[rev-vdW-DF2] subsurface interstitial H under the Mo(111) surface, the most weakly bound atom of an adsorbed layer of 15.5 H atoms/nm² (8 per cell), with the others left on the surface, most stable site up to 2.15 Å deep (remark: this method missed its lab check on pure metals): E − E(H on surface) = 0.73 eV